trigonal TePBr in P3m1 / PET-OMat-S+D3(BJ) (machine-learned potential) / lowest zone-centre optic mode frequency (negative when imaginary): 76.05 cm-1 / average κ<sub>L</sub> at 300 K: 3.441 W/(m K) / lattice thermal conductivity κ<sub>⊥</sub> (normal to c) at 300 K: 4.784 W/(m K) / c-axis phonon thermal conductivity κ<sub>ph</sub> at T = 300 K: 0.757 W/(m K) / average lattice thermal conductivity of the isotopically pure crystal at 300 K: 3.478 W/(m K)
cubic Ta<sub>3</sub>Mo in Fm-3m / SCAN+rVV10 / atomic volume: 16.9 Å3/atom